Calculated properties

## CoAl2SeO8 (Cmmm), on the lattice of CoAl2TeO8
HSE06 results
mean distance to the nearest neighbour: 1.830 Å
mean distance from the Se site to its 6 nearest neighbours: 1.814 Å

## Al₅Ag₃ (#47), constrained to the Ag₃Sn₅ lattice
r²SCAN results
mean distance to the nearest neighbour: 2.981 Å
mean distance from the Al site to its 12 nearest neighbours: 3.255 Å